Al(CH3)2* dissociation into Al(CH3)* and CH3* on the Al/Ni-terminated NiAl(110) surface | r2SCAN+rVV10//rev-vdW-DF2 (remark: the same calculation in rev-vdW-DF2 missed its lab check) | reaction barrier measured from the adsorbed reactant: 0.36 eV
α-Al2O3 in R-3c, C on O's site next to La on Al's site, charge 0, C1 symmetry, local vibrational mode: the highest of 2 | PBEsol at r2SCAN's lattice (remark: its lab check passed, but had no case like this) | harmonic frequency ω: 979 cm^-1
GaN in P63mc, wurtzite, (11-20)[0001] shear, all other stress components relaxed | r2SCAN (remark: not checked against measurements; approximate; only a few wavevectors were tested) | critical true stress σ_c (elastic instability occurs first): 27.2 GPa | shear strain (engineering) at the first loss of stability: 31.7 %
HF-promoted aqueous Si–F hydrolysis in Si(SiH3)3–F (a model cluster for Si after halogen etching), 3 extra explicit H2O, [etchant] = 1 M, associative pathway | DLPNO-CCSD(T)/CBS//B3LYP-D4 plus ωB97M-V/SMD solvation (remark: this method missed its lab check) | ΔG(separated reactants → reactant complex) at 25 °C: 34.6 kJ mol⁻¹ | G(adduct intermediate) − G(separated reactants) at 25 °C: 51.0 kJ mol⁻¹ | ΔG_TS2 (Si-F breaking + H transfer, T = 25 °C, relative to the free reactants): 88.1 kJ mol⁻¹ | ΔG(separated reactants → product complex) at 25 °C: 56.8 kJ mol⁻¹
gaseous As(tBu)⁺, rearranged, cation of: (tert-butyl)arsenic | ωB97M-V//ωB97X-D3(BJ) | multiplicity of the electronic ground state: 2
TiN/Al0.67Sc0.33N/TiN stack in short circuit ((0001)-oriented wurtzite film, Ti-terminated (111) electrodes), 8 cation planes thick, ordered alloy with zigzag chains of the rarer cation, rock-salt TiN strained to fit the film, single domain, with 1/3 N added for each outermost cation at its top interface, polarized toward the top interface, planes counted from the interface that the polarization points away from | r2SCAN+rVV10 (remark: not checked against measurements; the electrode is strained by up to 5.6%) | average atoms-in-molecules (AIM) charge per cation in cation layer 1: 2.14 e | average atoms-in-molecules (AIM) charge per cation in cation layer 2: 2.23 e | average atoms-in-molecules (AIM) charge per cation in cation layer 3: 2.23 e | average atoms-in-molecules (AIM) charge per cation in cation layer 4: 2.23 e | average atoms-in-molecules (AIM) charge per cation in cation layer 5: 2.22 e | average atoms-in-molecules (AIM) charge per cation in cation layer 6: 2.22 e
amorphous Si4O5N2, one triplet O2 molecule, at one cell's bottleneck, in a ring of 6 Si, 3 N and 3 O atoms, centred 1.85 Å from the nearest atom of the undisturbed glass, closest contact O to O 2.47 Å | r2SCAN on r2SCAN+rVV10 geometries (remark: not checked against measurements; a learned potential made the glass; the search can miss sites where the gas takes an electron or reacts) | overall permeation barrier along the optimal minimum-energy path (MEP) through the glass, referenced to the isolated gas species: 1.21 eV | E_a for diffusion (highest transition state on the easiest route through the glass vs. the most stable site): 1.30 eV
gas-phase reaction Re(CF3)(CO)5 → Re(CO)5 + CF3 | PBE0-D3(BJ) | BDE_298: 253.5 kJ mol⁻¹ | ΔS(298 K, 1 bar) for the reaction: 171 J/(mol K)
Al3Sc in Pm-3m, free-standing 1.02 nm thick (100) film, 5 atomic layers, both faces Al-terminated, with 6 H atoms/nm² adsorbed in an ordered layer on the top face, 300 K, current along [011] | RPBE on rescaled r2SCAN geometries (remark: not checked against measurements) | ballistic conductance per unit width G/W: 7.59 G₀/nm | area-specific ballistic conductance G_bal/A: 0.569 ×10¹⁵ S/m² | (G_bal/A)/(G_bal/A)_bulk: 1.01 | electrical conductivity normalized to the bulk value for the same constant relaxation time: 0.819 | ballistic conductance relative to the clean film along the same crystal direction: 1.05
the gas-phase reaction CH3C(O)OH + SiH(OSiH3)3 → H2 + Si(OSiH3)3(OC(O)(CH3)), second reactant: a molecular model of a hydride; surface modeled: silica | ωB97M-V//ωB97X-D3(BJ) | Eckart transmission coefficient for the highest-energy transition state at 100 °C: 1.2 | Eckart transmission coefficient for the highest-energy transition state at 200 °C: 1.1 | Eckart transmission coefficient for the highest-energy transition state at 300 °C: 1.1 | Eckart transmission coefficient for the highest-energy transition state at 400 °C: 1
dissociative (e,2e) reaction of gas-phase LaCl2I leading to neutral LaClI and the Cl⁺ ion | CCSD(T)//ωB97X-D3(BJ) (remark: not checked against measurements) | thermochemical threshold at 0 K: 18.17 eV
BCl3/graphene (freestanding), molecular adsorption, coverage 0.77 nm⁻² | rev-vdW-DF2//r2SCAN+rVV10 (remark: not checked against measurements) | adsorption energy, defined as E(adsorbate/surface) − E(surface) − E(free adsorbate): -0.37 eV